First-principles data

We ran optB88-vdW//r²SCAN+rVV10 on the reaction [C4H7O2]* + Mo(CO)6 → [C4H7O2]Mo(CO)5* + CO at a full inhibitor layer of butanoic acid (bound by nPrCOOH + OH* → C4H7O2* + H2O; 3.4 per nm²) on amorphous SiO₂ with 4.1 OH/nm² (1.45 nm² supercell) (remark: not checked against measurements; one patch of a glass that a learned potential made; the slab has a lower form) and found that its reaction energy from the separated reactants to the adsorbed products is 0.06 eV.
When a Ge atom occupying a Zr lattice site in m-zirconium(IV) oxide (charge +1, spin 1/2, about C1 symmetry, nucleus: O with 3 Zr at 2.14 to 2.21 Å, with the most spin) is calculated with hybrid DFT (HSE06), the smallest-magnitude principal value of the ¹⁷O hyperfine tensor is 68.3 MHz, the ¹⁷O principal hyperfine coupling constant (middle by magnitude) is 68.8 MHz, the ¹⁷O A-tensor eigenvalue of largest magnitude is -286 MHz and the core correction A_1c to the ¹⁷O Fermi-contact hyperfine coupling is 101 MHz.
When a surface Ga atom (bonded to 3 O, and to N of the adsorbate; 1.0 Å below the adsorbate-free surface's top heavy atom) beside the adsorbed product of the step O-H* + Ti(NMe2)4 → O-Ti(NMe2)3* + HNMe2 on amorphous InGaZnO₄ with 6.9 OH groups/nm² (coverage = 0.86/nm2) is calculated with PBEsol ΔSCF on r²SCAN+rVV10 geometries (remark: its lab check passed, but had no case like this; one small patch, and a learned potential made the glass; the surface is metastable, as it has a lower form; its calibration, in a metal, may not carry over; the product may have lower forms), the Ga 2p3/2 XPS peak position on a binding-energy scale zeroed at the adsorbate-free surface's vacuum level and calibrated with one measured line is 1121.68 eV.
We ran DFT (r2SCAN) on Cl_i at the 90° Shockley partial in elemental silicon (Si) in No. 227 (Burgers vector 1/6⟨112⟩, line along ⟨110⟩, glide plane (111), core structure: glide set, with the double-period reconstruction, one defect per 15.4 Å of line) and found that its nearest-neighbour distance of Cl in the bulk, charge state +1 is 2.14 Å and its Löwdin charge of Cl in the bulk, charge state +1 is 0.00 e.